{"compound": "NH3* → NH2* + H* on Ir(111) precovered with 1.9 hfac nm⁻²", "system": "1.61 nm² cell, hfac: hexafluoroacetylacetonate", "method": "rev-vdW-DF2", "remark": "this method missed its lab check on clean surfaces' barriers; any barrier to entering the layer is left out", "energy of the transition state relative to the gas-phase reactant [eV]": 0.09}
{"compound": "the reaction HCOOH* → HCOO* + H* on Rh(211) precovered with 1.7 acac per nm²", "system": "1.78 nm² cell, acac: acetylacetonate", "method": "rev-vdW-DF2", "remark": "this method missed its lab check on clean surfaces' barriers; any barrier to entering the layer is left out", "energy of the transition state relative to the gas-phase reactant [eV]": -0.65}